First-principles data

Crystal	Symmetry	Case	Method	Calculated minimum direct band gap [eV]
GeSi<sub>2</sub>O<sub>6</sub>	C222, No. 21	uniaxial [001] strain of +1.6%	PBE0@PBE	7.159
ordered In<sub>0.75</sub>Ga<sub>0.25</sub>N	P6<sub>3</sub>mc, No. 186	-	r²SCAN+D4	0.451